Calculated properties

formula & symmetry & system & theory & V/N [A^3/atom] \\
\hline
Bi2Ge2O7 & Fd-3m & +1.2% uniaxial strain along [001] & r²SCAN & 12.0 \\
ZrCo$_{5}$ intermetallic & F-43m, cubic & - & SevenNet-l3i5 (machine-learned potential) & 12.8 \\